First-principles data

compound	symmetry	case	theory	result
YAgSe$_{2}$	C2/m	+3% equibiaxial strain in (100)	r²SCAN	d$_{max}$ from Ag to its first coordination shell 2.982 angstrom; ε$_{⊥}$ (normal to the (100) plane) -2.304 %
Co$_{2}$AgNi$_{5}$	P2	+1.5% equibiaxial strain in (001)	r²SCAN	d$_{max}$ from Ag to its first coordination shell 2.623 angstrom; ε$_{⊥}$ (normal to the (001) plane) -0.934 %
AgIn$_{5}$	Cmmm	-0.8% equibiaxial strain in (100)	r²SCAN	d$_{max}$ from Ag to its first coordination shell 3.224 angstrom; ε$_{⊥}$ (normal to the (100) plane) 0.982 %
Ag2Cu3CoSn2	Pm	at 4 GPa	r²SCAN	d$_{max}$ from Ag to its first coordination shell 3.088 angstrom; volume change -3.124 %
Ag$_{4}$Co	Ibam	-	GGA-PBEsol	d$_{max}$ from Ag to its first coordination shell 3.290 angstrom
AgCu$_{2}$In$_{5}$	Cm	-2.4% equibiaxial strain in (001)	r²SCAN	d$_{max}$ from Ag to its first coordination shell 3.086 angstrom; ε$_{⊥}$ (normal to the (001) plane) 4.603 %
Li$_{2}$AgAsSeS$_{3}$	Cm	-1.2% equibiaxial strain in (100)	HSE	d$_{max}$ from Ag to its first coordination shell 2.693 angstrom; ε$_{⊥}$ (normal to the (100) plane) 0.900 %
PtPd4Ag3Au	Imm2	-	r²SCAN	d$_{max}$ from Ag to its first coordination shell 2.906 angstrom
Ag4C4N4Te3S	Pm	+4.5% biaxial strain in the (001) plane	GGA-PBEsol	d$_{max}$ from Ag to its first coordination shell 2.185 angstrom; ε$_{⊥}$ (normal to the (001) plane) 1.513 %
Ag4Sn	C2/m	+2.4% biaxial strain in the (100) plane	r²SCAN	d$_{max}$ from Ag to its first coordination shell 3.059 angstrom; ε$_{⊥}$ (normal to the (100) plane) -3.385 %
Y$_{8}$CoAg$_{2}$	C2/m	uniaxial [001] strain of +0.75%	r²SCAN	d$_{max}$ from Ag to its first coordination shell 3.383 angstrom; mean transverse strain ε$_{trans}$ -0.249 %